Computed values

Compound, Symmetry, Theory, Mean shortest distance from Co to any other atom [angstrom], Mean shortest distance from Fe to any other atom [angstrom]
La2FeCo3As2N2, Cm, GGA-PBEsol, 1.822, 1.765